According to derived from a symmetry test for piezoelectricity, CsCr(SO4)2 (C2/m) has a figure of merit for sensing in a substrate-clamped film of 0.0 GV/m.